Calculated properties

amorphous HfO2 with 6.7 OH per nm², reaction Hf(NO3)4 → Hf(NO3)3* + NO3* at a full inhibitor layer of (dimethylamino)trimethylsilane (bound by SiMe3(NMe2) + H* → SiC3H9* + C2H7N; 2.5 per nm²), less one molecule per cell,, 1.19 nm² cell, gas at 10 Pa / transition-state theory on r2SCAN+rVV10 (remark: not checked against measurements; one patch of a glass that a learned potential made; with estimated vibrations) / Arrhenius activation energy E_a with the adsorbed state as initial state, T = 250 °C 0.43 eV / log10 of the frequency factor for reaction of the adsorbed molecule in s⁻¹ at 250 °C 13.1 / log10 of the rate constant from the adsorbed state in s⁻¹ at 250 °C 8.9 / log10 of the back-reaction rate constant in s⁻¹ at 250 °C 7.8 / log10(r_fwd / s⁻¹) per site at 250 °C, reverse reaction neglected 4.0